B1 MgO, platinum on the magnesium site, net charge -2 e | r²SCAN (remark: such values missed their lab check) | initial-state O 1s core-level binding-energy shift relative to the perfect crystal, averaged over 2 atoms 2.0 Å from the defect center -1.02 eV | initial-state O 1s core-level binding-energy shift relative to the perfect crystal, averaged over 2 atoms 2.6 Å from the defect center -1.65 eV | initial-state O 1s core-level binding-energy shift relative to the perfect crystal, averaged over 2 atoms 3.0 Å from the defect center -1.48 eV | initial-state O 1s core-level binding-energy shift relative to the perfect crystal, averaged over 2 atoms 3.1 Å from the defect center -0.84 eV
alpha-quartz GeO2 (P3121), As on O's site, in the growth that favours it most, with chemical potentials relative to the elements of -0.07 eV for As and -2.62 eV for O | r²SCAN with HSE06 band edges (remark: not converged with the cell's size; an unsure finite-size correction; not checked against measurements) | formation energy in the +5 charge state with the Fermi level at the valence band maximum -8.51 eV
initially bare α-quartz SiO2(0001), closed by siloxane bridges, after replacing 7.0 O per nm² by S, 1.44 nm² cell | r²SCAN+rVV10 (remark: from a provisional projection) | average S–Si ICOHP of added S bonded to 2 Si -6.97 eV | average covalent bond order ICOBI between S and Si for newly added S bonded to 2 Si 0.90
NH2/NH-terminated β-Si3N4(0001) (6.0 NH2 nm⁻², 6.0 NH nm⁻²), band of the rock of CH3 bonded to O (4 modes per cell) at the reacting site after the step N-H* + SiPh(OMe)3 → N-SiPh(OMe)2* + MeOH, cell area 1.5 nm² | r²SCAN+rVV10 (remark: such values missed their lab check in r2SCAN+rVV10; the product may have lower forms) | mean harmonic wavenumber weighted by IR intensity 1198 1/cm | harmonic freq. (deuterated, H → D) 930 1/cm
amorphous SiOC (9 at.% C, no H, modeled as Si42C10O64), reaction Si-O + H2S → Si-SH + H-O of one molecule with one Si-O bond, minimum encountered when sampling such bonds | r²SCAN+rVV10 (remark: this method missed its lab check on reaction energies; the glass is a bond-switching model) | ΔE_rxn (vs. free molecule + empty glass, negative = favourable) -0.90 eV
HfSiO4 (I41/amd), B on Si's site next to La on Hf's site, in its lowest form at each charge | r²SCAN (remark: the pair may not be bound; not checked against measurements) | algebraically smallest eigenvalue of Pij, the elastic dipole tensor, in the -2 charge state with EF at the valence-band edge (positive if the crystal expands) 15.7 eV | intermediate principal double-force moment of the defect (elastic dipole, positive = expansive), charge -2, Fermi level at the top of the valence band 18.2 eV | largest principal value of the elastic dipole tensor in charge state -2 with the Fermi level at the VBM (positive for lattice expansion) 18.6 eV
V_O with 2 added F near the a-HfO2/a-InGaZnO4 interface, 0.0 Å into the a-HfO2 from interface 1 | HSE (remark: one site in one model; includes a wider rearrangement of the stack; a lower structure may be missing; not checked against measurements) | energy gained by binding 2 separate interstitial F atoms from 5.5 Å into a-HfO2 (positive if bound), EF at the top of the a-InGaZnO4 valence band 4.13 eV | Eb (positive = bound) vs. 2 isolated interstitial F atoms 5.5 Å into a-HfO2, EF at midgap of a-InGaZnO4 1.50 eV
hydroxylated monoclinic ZrO2(-111) surface (4.5 bridging OH/nm²), surface O atom (bonded to H and Zr, and to Hf of the adsorbate; 0.5 Å above the adsorbate-free surface's top heavy atom) beside intact adsorbed HfF4, surface coverage 0.75 nm⁻² | r²SCAN ΔSCF on r²SCAN+rVV10 geometries (remark: its lab check passed, but had no case like this; a bond of the surface opens) | O 1s BE (vs. E_vac of the adsorbate-free surface, one-point calibration to experiment) 536.81 eV | O 1s core-level shift with respect to the substrate line 2.15 eV | O 1s CLS in the initial-state approximation, relative to the substrate peak 0.85 eV | final-state contribution to the O 1s core-level shift relative to the substrate peak 1.30 eV
Ga-Zn-O in the amorphous phase (Ga:Zn at. ratio 1:1), Ga atom (bonded to 5 O; 3.98 Å from the defect) at an O vacancy (charge 0; the missing O was bonded to 1 Ga and 3 Zn; nearest metals Zn at 1.5 Å, Zn at 1.6 Å, Zn at 1.9 Å, Ga at 1.9 Å and Zn at 3.7 Å) | LAK on r²SCAN geometries (remark: such values missed their lab check; a learned potential made the glass) | ⁷¹Ga C_Q 18.5 MHz
monoclinic HfO2, hydrogen interstitial defect adjacent to an oxygen self-interstitial, net magnetization 1 μB (q = -2), 0 μB (q = -3), metastable geometry for q = -2 | r²SCAN + one-dimensional multiphonon theory with HSE06 coupling (remark: one charge is never the lowest (negative U); the pair isn't bound at some charges; the host also self-traps holes; other routes probably dominate; such values missed their lab check badly, and real capture can be far faster) | direct non-radiative multiphonon capture cross-section for holes at room temperature, defect initially in charge state -3 9.2e-16 cm²
H2O* dissociation into OH* + H* on the Rh(211) surface at an acac coverage of 1.7 nm⁻², 1.78 nm² cell, acac: acetylacetonate | harmonic transition-state theory on RPBE//rev-vdW-DF2 (remark: any barrier to entering the layer is left out) | log10 of the reactive sticking coefficient at 300 °C, neglecting site blocking by the layer -8.2
interstitial oxygen near the Si2N2O/Si(001) heterointerface, distance 4.4 Å into a-Si2N2O from interface 1, bonding: 2 Si (charge 0), 3 Si (charge -2), EF = VBM of Si, referenced to O2 molecules | HISS (remark: one site in one model; includes a wider rearrangement of the stack; not checked against measurements) | defect formation energy in charge state 0 -2.03 eV
a free-standing (-111) film of 6 cation layers cut from monoclinic (P21/c) Hf0.5Zr0.5O2, Hf and Zr in alternate planes, with 2 H2O taken up on each face, doped with 2 N for O and 1 O vacancy per 44 Å² cell, dopants in the second cation layer at the face with the higher vacuum level before doping | one-shot HSE06 on r²SCAN+rVV10 orbitals and geometries (remark: not checked against measurements) | N dopant formation energy with NH3 as the source and H2O as the sink 2.961 eV per N
a-InGaZnO4 obtained at a quenching rate of 270 K ps⁻¹, Ga atom (neighbours O at 1.83, 1.84, 1.84 and 1.88 Å; nearest metal Ga at 2.77 Å; 2.72 Å from the defect) at an O vacancy holding one H (charge 0; as H on metal; the missing O was bonded to 2 In and 2 Zn; nearest metals Zn at 1.7 Å, Zn at 1.8 Å, Ga at 2.7 Å, In at 2.7 Å and Ga at 3.3 Å) | r²SCAN (remark: not checked against measurements; a learned potential made the glass; it may ionize in a larger cell; this method's Ga and In couplings were 30 to 70% too small in two measured radicals; the isotropic part lacks core polarization; this form is never the stable one in HSE06) | isotropic hyperfine coupling a_iso of gallium-69 104 MHz | ⁶⁹Ga hyperfine tensor eigenvalue closest to zero 100 MHz | ⁶⁹Ga HFC tensor principal value of intermediate magnitude 100 MHz | largest-magnitude principal value of the ⁶⁹Ga hyperfine tensor 112 MHz
uncovered (0001) face of ruthenium, band of the antisymmetric C-H stretch of CH3 bonded to N (2 modes per cell) at the reacting site after the step SiMe3* → SiMe2* + Me* (earlier: SiMe3(NMe2) dissociates at its bond to NMe2), cell area 1.0 nm² | r²SCAN+rVV10 (remark: such values missed their lab check in r2SCAN+rVV10; the product may have lower forms) | ω_harm (lowest mode of the band) 3012 1/cm | harmonic wavenumber of the highest mode in the band 3023 1/cm
distorted cubic TaN(100) without adsorbates, N atom (bonded to 2 C and Zr) of intact adsorbed Zr(NEtMe)4, surface coverage 0.65 nm⁻² | RPBE ΔSCF on r²SCAN+rVV10 geometries (remark: its lab check passed, but had no case like this; the thin slab distorts; the surface is metastable, as it has a lower form; the slab is probably too thin, so it may be 0.4 eV off; the hole is probably overscreened in this small cell; a charge-transfer final state, so the main line may lie higher) | N 1s core-level binding energy (CLBE, Fermi-level reference, aligned to one measured peak) 398.72 eV | N 1s core-level shift with respect to the substrate line 0.27 eV
the reaction O2* → 2 O* on Ir(111) precovered with 2.5 Me-amd per nm², 1.61 nm² cell, Me-amd: N,N'-dimethylacetamidinate | rev-vdW-DF2 (remark: this method missed its lab check on clean surfaces' barriers; any barrier to entering the layer is left out) | saddle-point energy with respect to the gaseous reactant -1.87 eV
Ga-Zn-O in the amorphous phase (Ga:Zn at. ratio 5:1), O atom (bonded to 2 Ga and 1 Zn; to 3 Ga and 1 Zn without the defect; 2.88 Å from the defect) at an O vacancy holding one H (charge -1; as H on metal; the missing O was bonded to 3 Ga; nearest metals Ga at 1.6 Å, Ga at 2.1 Å, Ga at 2.2 Å, Zn at 3.2 Å and Ga at 3.6 Å) | HSE06 on r²SCAN geometries (remark: such values missed their lab check; a learned potential made the glass; metals trap two of the electrons) | C_Q (e²qQ/h) of ¹⁷O 5.66 MHz
InF3(01-12), ligand transfer F* + SiCl4 → Cl* + SiFCl3, which hands Cl to a top In atom (originally bonded to 6 F; already with 1 Cl in place of as many F), 1.17 nm² cell | ωB97M-V//r²SCAN+rVV10 (remark: not checked against measurements; other bonds change too) | final-state energy before desorption, relative to the separated reactants -0.94 eV
O-site N near the a-Al2O3/a-InGaZnO4 interface, site with 2 In and 2 Zn neighbors in amorphous InGaZnO4, 1.8 Å away from interface 2 | HISS (remark: one site in one model; the same calculation in HSE06 missed its lab check) | effective Hubbard correlation energy U of the defect at charge 0 0.34 eV
interstitial O near SiO2 on the (0001)/(000-1) faces of 4H-SiC, model 3, 0.3 Å into the 4H-SiC from interface 1, the Si face, (0001), of 4H-SiC against SiO2, bonded to 2 Si at charge 0, bonded to 2 Si at charge -2 | r²SCAN (remark: one site in one model; a metastable level in HSE06; the defect moves or rebonds away from this site; its depth differs with its charge; the same calculation in HSE06 missed its lab check) | position of the 0/-1 charge transition level relative to the valence-band maximum of 4H-SiC 1.23 eV
the reaction Sc(Me-amd)Cp2* → ScCp2* + Me-amd* on Al/Sc-terminated Al3Sc(111) precovered with 6.9 H per nm², 2.03 nm² cell, Me-amd: N,N'-dimethylacetamidinate | optB88-vdW//rev-vdW-DF2 (remark: the same calculation in rev-vdW-DF2 missed its lab check on clean surfaces' barriers; the search may have missed a lower arrangement of the layer; any barrier to entering the layer is left out; only an estimate, as no saddle converged; further bonds break past the saddle) | saddle-point energy with respect to the gaseous reactant 0.01 eV
Mo at the Al site near the interface of a-Al2O3 on ML MoS2, z = 5.0 Å into a-Al2O3 (z = 0 at interface 1), bonding neighbors: 4 O | HSE06+D3(BJ) (remark: one site in one model) | net spin magnetic moment in charge state +2 1 Bohr magnetons | nearest-neighbour distance of the Mo atom (Mo–O), q = +2 1.702 Å | IAO charge of the Mo atom, charge state +2 1.87 e | Hirshfeld spin moment of the Mo atom carrying the most spin, charge state +2 0.81 Bohr magnetons
clean NiAl(110) surface, ordered monolayer of the phosphonic acid C8H19O3P (R-PO(OH)2 → RPO3H* + ½ H2, R = octyl) | BEEF-vdW on rev-vdW-DF2 geometries (remark: not checked against measurements; a small difference, which magnifies errors) | energy change per molecule added on taking the packing density from 3.46 to 4.33 per nm² (negative if energy is released) -2.9 eV